Calculated properties

Formula; Symmetry; System; Functional; Remark; Result
a-In-Ga-O (cation ratio In:Ga = 2:1); -; "O atom (bonded to 1 In and 2 Ga; 3.64 Å from the defect) at interstitial H (charge -1; as H on metal; nearest metals In at 1.8 Å, In at 2.0 Å, Ga at 2.4 Å, Ga at 3.3 Å and Ga at 3.6 Å)"; LAK on r2SCAN geometries; "such values missed their lab check; a learned potential made the glass; usually not the lowest form at this charge"; ¹⁷O NMR quadrupolar coupling parameter C_Q 2.63 MHz
hydroxylated anatase TiO2(001), with 4.7 terminal OH per nm²; -; recoil ejection of Ti(OH) from the surface, 16.73 eV center-of-mass recoil of Ti(OH) along the outward normal, with its Ti atom 2.25 Å below the highest atom and 4 Ti-O bonds to the substrate, cell area 1.28 nm², T = 0 K, one trajectory; r2SCAN molecular dynamics; -; "rise in potential energy 7.63 fs into the simulation 1.48 eV; rise in potential energy 15.18 fs into the simulation 3.58 eV; rise in potential energy 24.36 fs into the simulation 5.85 eV; rise in potential energy 34.78 fs into the simulation 8.10 eV; rise in potential energy 48.9 fs into the simulation 9.95 eV; rise in potential energy 67.44 fs into the simulation 10.58 eV"
diamond cubic Si; #227; vanadium at an interstitial site complexed with a substitutional gold dopant, spin magnetic moments of 1 and 2 μB in charge states +1 and 0, respectively; HISS; "may be a broken-symmetry spin state; the carrier changes its orbital on the way; from an extrapolated curve; such barriers missed their lab check, and real ones can be far lower"; classical hole capture barrier at charge 0 from the configuration coordinate diagram 0.18 eV
(0001)-oriented β-Si3N4 with 6.0 NH2 and 6.0 NH surface species per nm²; -; "band of the scissor of CH2 bonded to C and N (mixed with the antisymmetric deformation of CH3 bonded to N; antisymmetric deformation of CH3 bonded to C; one mode per cell) at the reacting site after the step N-Hf(NH2)(NEtMe)2* + NH3 → N-Hf(NH2)2(NEtMe)* + HNEtMe (earlier: Hf(NEtMe)4 binds at N-H and loses NEtMe as HNEtMe, then NH3 replaces the grafted group's NEtMe with NH2, releasing HNEtMe), A_cell = 1.5 nm²"; DFT (PBEsol); "not checked against measurements; the product may have lower forms"; per-cell infrared absorption intensity for light polarized normal to the surface 0.0 km/mol
N in-diffusion at hexagonal MoSi2(10-11) with Si termination; -; weakest-bound N_ads of 4 per cell (5.6 atoms nm⁻²), starting in the first 2.15 Å below the surface and ending 2.15–4.3 Å below it, both at minimum-energy sites, coadsorbates staying on the surface; r2SCAN+rVV10 on rescaled rev-vdW-DF2 geometries; "not checked against measurements; the layer reconstructs the surface, and other reconstructions may be lower; metastable, as a structure with another adatom moved lies lower; a lower route may have been missed"; overall ΔE‡ (no ZPE correction) 2.60 eV
aqueous-phase reaction between CH3C(O)OOH and Si(OH)3(SiF3) forming CH3COOH and Si(OH)3(OSiF3); -; pure water as a continuum only, non-dissociated solutes at 1 mol/L; DLPNO-CCSD(T)/CBS//B3LYP-D4 plus ωB97M-V/SMD solvation; checked against only a few measurements; Gibbs free energy of reaction at 25 °C -596.4 kJ mol⁻¹
GaN(10-10), with one NH2 on each top Ga and one H on each top N; -; reaction N-H* + Ga(NMe2)3 → N-Ga(NMe2)2* + HNMe2 (first ligand exchange), 0.99 nm² cell; transition-state theory on r2SCAN+rVV10; "this method missed its lab check on barriers; the products lie above the transition state"; "log10 of the rate constant in s⁻¹ from the adsorbed state at 100 °C 4.1; log10 of the rate constant in s⁻¹ from the adsorbed state at 200 °C 6.0; log10 of the rate constant in s⁻¹ from the adsorbed state at 300 °C 7.2; log10 of the rate constant in s⁻¹ from the adsorbed state at 400 °C 8.1"
hydroxylated monoclinic ZrO2(-111), with 4.5 bridging OH per nm²; -; "reaction O-Zr(OMe)3* + H2O → O-Zr(OH)(OMe)2* + MeOH (co-reactant's ligand exchange; following O-H* + Zr(OMe)4 → O-Zr(OMe)3* + MeOH; the grafted Zr is bonded to two O of the surface), 1.33 nm² cell"; transition-state theory on rev-vdW-DF2//r2SCAN+rVV10; "r2SCAN+rVV10 missed its lab check on barriers; a higher saddle may lie on the way; the barrier may be largely the molecule's release from another site; the products lie above the transition state"; "log_10 r for barrier crossing from the gas phase (r in s⁻¹ per unoccupied site, p = 1 Torr, T = 200 °C) 3.9; log_10 r for barrier crossing from the gas phase (r in s⁻¹ per unoccupied site, p = 1 Torr, T = 300 °C) 3.5; log_10 r for barrier crossing from the gas phase (r in s⁻¹ per unoccupied site, p = 1 Torr, T = 400 °C) 3.3; log10 of the rate constant (s⁻¹) for reaction from the adsorbed state at 100 °C 2.4; log10 of the rate constant (s⁻¹) for reaction from the adsorbed state at 200 °C 4.5; log10 of the rate constant (s⁻¹) for reaction from the adsorbed state at 300 °C 5.9"
Al1 Os1; #221; freestanding [100]-oriented nanowire, 1.47 nm in diameter,, 38 atoms/cell, cell formula Al19Os19; DFT (r2SCAN); -; "fractional coordination loss 1 − ⟨Z⟩/Z_bulk of the ideal cut (neighbors within 3.12 Å) 17 %; share of atoms with fewer nearest neighbours than in the bulk (ideal cut) 58 %"
ordered Hf0.5Zr0.5O2; #7; hydrogen at an interstitial site complexed with hafnium-site tantalum (H(i)–Ta(Hf)), spin magnetic moments of 0 and 1 μB in charge states +2 and +1, respectively; DD-r2SCAN + one-dimensional multiphonon theory with HSE06 coupling; "one charge is never the lowest (negative U); the pair isn't bound at some charges; from an extrapolated curve; near or past the s-wave limit, so it only shows fast capture; such values missed their lab check badly, and real capture can be far faster"; direct multiphonon electron capture cross-section at room temperature, charge state +2 1.1e-14 cm²
gaseous AlCl2(Me-amd); -; name: dichloro(N,N'-dimethylacetamidinato)aluminium; binary-encounter-Bethe (BEB) theory on G0W0 levels//ωB97X-D3(BJ); not checked against measurements; "total electron ionization cross section at 70 eV 24.4 Å²; total electron ionization cross section at 100 eV 23.6 Å²; total electron ionization cross section at 200 eV 18.5 Å²; total electron ionization cross section at 500 eV 10.7 Å²; total electron ionization cross section at 1000 eV 6.46 Å²"
clean aluminum (111) surface; -; ordered monolayer of the thiol C6HF5S (R-SH → RS* + ½ H2, R = pentafluorophenyl); r2SCAN+rVV10 on rev-vdW-DF2 geometries; this kind of calculation missed its lab check; energetically most favorable coverage on a per-molecule basis (out of 2.9, 3.63 and 4.15) 3.63 molecules/nm²
HfO2; Pca21; Ti on Hf's site next to interstitial H, charge 0, spin 1/2, about C1 symmetry, nucleus: Hf with 7 O at 2.05 to 2.30 Å, 3.37 Å from the atom with the most spin; DD-PBE0 on HSE06 geometries; "hardly checked against measurements for such a metal; the electron may be partly the host's own; the isotropic part lacks core polarization"; "¹⁷⁷Hf Fermi contact hyperfine interaction 4.93 MHz; dipolar ¹⁷⁷Hf hyperfine coupling constant T (A∥ = a_iso + 2T) 0.21 MHz"
hydroxylated wurtzite ZnO(10-10), with 3.0 terminal OH, 3.0 bridging OH and 3.0 H2O per nm²; -; "O atom (in CHO2; bonded to C; accepting 2 H bonds from O) of reacted HCOOH (split into CHO2 (on Zn) and H (on O)), coverage 0.75 per nm²"; PBEsol ΔSCF on r2SCAN+rVV10 geometries; other products may be lower; "O 1s binding energy (referenced to the vacuum level of the adsorbate-free surface, calibrated to one measured line) 536.62 eV; O 1s relative binding energy (substrate line set to zero) 1.58 eV"
gas-phase TS for protolytic formation of Al(CH3)(NH2)2 from Al(CH3)2(NH2) and NH3 with release of CH4; -; on the singlet surface; ωB97X-D3(BJ); -; "interatomic distance R(H-C) of the incipient bond 1.44 angstrom; Mayer bond index for the forming H-C bond 0.42"
surface reaction CC(O)CHC(O)O_ads → OC(O)CHCO_ads + C_ads over Pt(111); -; -; optB88-vdW//rev-vdW-DF2; the same calculation in rev-vdW-DF2 missed its lab check; ETS − EIS, with the adsorbed reactant as initial state 0.65 eV
amorphous InGaZnO_x (In/Ga/Zn molar ratio 1/3/6); -; "O atom (bonded to 1 Ga and 2 Zn; 2.98 Å from the defect) at an O vacancy (charge 0; the missing O was bonded to 1 Ga and 3 Zn; nearest metals Zn at 1.4 Å, Ga at 1.6 Å, Zn at 2.4 Å, Zn at 2.6 Å and Zn at 3.3 Å)"; DFT (r2SCAN); "not checked against measurements; a learned potential made the glass; includes a lasting rearrangement of the glass; with the core hole its sign may differ"; "initial-state O 1s core-level shift (CLS) from the mean O binding energy in the defect-free film -0.16 eV; initial-state O 1s core-level shift (CLS) from the same atom's binding energy in the pristine structure -0.31 eV"
hydroxylated (101) face of α-cristobalite SiO2 with 4.9 OH nm⁻² present as single silanols; -; band of the torsion of OH bonded to Si (one mode per cell) at the reacting site after the step Mg-O-H* + HfCl4 → Mg-O-HfCl3* + HCl (earlier: MgCp2 binds at O-H and loses Cp as CpH, then H2O replaces the grafted group's Cp with OH, releasing CpH), A_cell = 1.6 nm²; r2SCAN+rVV10; "not checked against measurements; the product may have lower forms; less sure, as it couples to atoms that were held"; per-cell infrared absorption intensity for light polarized normal to the surface 0.1 km/mol
amorphous Ga2O3; -; "O atom (bonded to 3 Ga; 3.73 Å from the defect) at interstitial H (charge +1; as a hydroxyl; nearest metals Ga at 2.3 Å, Ga at 2.4 Å, Ga at 2.4 Å, Ga at 2.5 Å and Ga at 2.9 Å)"; DFT (r2SCAN); "such values missed their lab check; a learned potential made the glass"; "¹⁷O NMR quadrupolar coupling parameter C_Q 5.11 MHz; η (EFG) 0.52"
GaF3 in its bulk form; R-3c; etch reaction GaF3(s) + 3 Hacnac(g) → Ga(acnac)3(g) + 3 HF(g) (acnac = 4-iminopent-2-en-2-olate); rev-vdW-DF2//r2SCAN+rVV10; only r2SCAN+rVV10 has a lab check's verdict; ΔE_rxn per atom removed (overall reaction) 1.70 eV
a-In-Zn-O (cation ratio In:Zn = 1:5); -; "Zn atom (neighbours O at 1.90, 1.99 and 2.10 Å; H at 1.61 Å; nearest metal Zn at 2.63 Å; 1.61 Å from the defect) at an O vacancy holding one H (charge +1; as H on metal; the missing O was bonded to 1 In and 3 Zn; nearest metals Zn at 2.1 Å, Zn at 2.2 Å, Zn at 2.4 Å, In at 2.4 Å and Zn at 3.1 Å)"; LAK on r2SCAN geometries; "such values missed their lab check; a learned potential made the glass; the sign means little, as η is near 1"; "⁶⁷Zn quadrupolar coupling constant C_Q -23.3 MHz; η (EFG) 0.96"
an extra Rh atom in amorphous Zn2SiO4; -; charge +1, mean over cells; HSE06 on r2SCAN geometries; "not checked against measurements; a learned potential made the glass; a lower path may be missing"; overall barrier to travel 10 Å from the most stable position 2.70 eV
sp²-bonded a-BN; -; reaction B-N + HCl → B-Cl + H-N of one molecule with one B-N bond, final state of the reaction at one typical site: 1.47 Å bond, attacked B with 3 N neighbors, leaving N with 3 B neighbors, angles to the bond 110° and 122°; r2SCAN+rVV10; "the glass is a bond-switching model; the molecule splits at another bond first"; "net atomic charge on the attacked B (Bader) 2.23 e; atoms-in-molecules (AIM) net charge of the leaving nitrogen -1.91 e; Bader charge on the Cl atom of the molecule -0.72 e; Bader charge of the transferred hydrogen 0.42 e"
SiMe4 adsorbed on fluorinated bixbyite In2O3(111), with 3.4 bridging F per nm²; -; non-dissociative adsorption, θ = 0.56 nm⁻²; r2SCAN+rVV10; -; "net atoms-in-molecules (Bader) charge on the adsorbate 0.07 e; adsorption-induced vacuum level shift -0.41 eV"